Computed values

When B on Si's site next to C on Si's site in alpha-quartz SiO2 in P3221 (charge 0, C1 symmetry, local vibrational mode: the highest of 6, mainly a stretch of O-C) is calculated with r2SCAN (remark: its lab check passed, but had no case like this), the isotope shift of the harmonic wavenumber (¹³C in place of ¹²C at the defect's C) is -44.3 cm-1 and the isotope shift of the harmonic wavenumber (¹⁸O in place of ¹⁶O at an O 1.20 Å from the defect's C) is -34.6 cm-1.

We ran LAK on r2SCAN geometries on an O atom (bonded to 1 In and 2 Ga; to 2 In and 2 Ga without the defect; 3.24 Å from the defect) at an O vacancy holding one H (charge +1; as H on metal; the missing O was bonded to 3 Ga; nearest metals Ga at 1.6 Å, Ga at 2.1 Å, Ga at 2.7 Å, Ga at 2.8 Å and In at 3.3 Å) in amorphous InGaZnO<sub>4</sub> quenched at 3 K/ps (remark: such values missed their lab check; a learned potential made the glass; includes a lasting rearrangement of the glass) and found that its quadrupole coupling C_Q of ¹⁷O is 3.16 MHz.